First-principles data

N substituting for O near the a-HfO₂/a-InGaZn₄O₇ interface, site with 1 Ga and 3 Zn neighbors in amorphous InGaZn₄O₇, 2.9 Å away from interface 2
functional: HISS
remark: one site in one model; shallow levels aren't counted; includes a wider rearrangement of the stack; a more oxidized form may be more stable; its depth differs with its charge
energetically favored charge state with the Fermi level at the top of the valence band of amorphous InGaZn₄O₇: 5 e
equilibrium defect charge in the n-type limit, EF = EC of amorphous InGaZn₄O₇: -1 e